Within MACE-MPA-0 (machine-learned potential), Hᵢ⁰ in BaPbOsO₆ [P312, no. 149] (27-atom supercell, referenced to the pure elements) is found to have a defect formation enthalpy ΔHf of -1.39 eV.

A neutral Si vacancy in MgRh2Si [Cmcm] (24-atom cell, from the pure elements) was studied in PET-OMAD-S (machine-learned potential), where its defect formation enthalpy ΔHf equals 3.68 eV.

Within DFT-HSE06, V_In⁰ in Pd₅CuIn₂ [Pbam, no. 55] (32-atom supercell, referenced to the pure elements) (remark: doubtful: it includes the strain energy of another functional's geometry) is found to have a defect formation enthalpy ΔHf of 3.42 eV.

Within TM, a neutral Ni interstitial in SrIrNiZn [R3m] (32-atom cell, from the pure elements) (remark: doubtful: it includes the strain energy of another functional's geometry) is found to have a defect formation enthalpy ΔHf of 1.26 eV.

Within r2SCAN+rVV10, V_Sb⁰ (site 2 of 3) in Ga₇P₄Sb₃ [Cm, no. 8] (42-atom supercell, referenced to the pure elements) (remark: doubtful: it includes the strain energy of another functional's geometry) is found to have a defect formation enthalpy ΔHf of 2.59 eV.

A neutral In vacancy (site 3 of 7) in In7PAs4Sb2 [R3m] (42-atom cell, from the pure elements) was studied in DFT (LDA) (remark: doubtful: it includes the strain energy of another functional's geometry), where its defect formation enthalpy ΔHf equals 1.99 eV.

Zr_Cu⁰ in ZrRhCuSi₂ [I4̄m2, no. 119] (25-atom supercell, referenced to the pure elements) was studied in optB86b-vdW (remark: doubtful: it includes the strain energy of another functional's geometry), where its defect formation enthalpy ΔHf equals 0.42 eV.

V_Bi⁰ in Sc₄BiSe₂ [P2₁/m, no. 11] (28-atom supercell, referenced to the pure elements) was studied in r2SCAN+SOC (remark: doubtful: it includes the strain energy of another functional's geometry), where its defect formation enthalpy ΔHf equals 3.05 eV.